First-principles data

According to HSE, SrScAgSeTe₂(010) surface (Cmcm) (thickness t = 14.1 Å) has a specific surface energy of 0.58 J/m^2.
According to PET-MAD-S 1.6 (machine-learned potential), TiNb₄(100) surface (C2/m) (thickness t = 13.4 Å) has a specific surface energy of 2.56 J/m^2.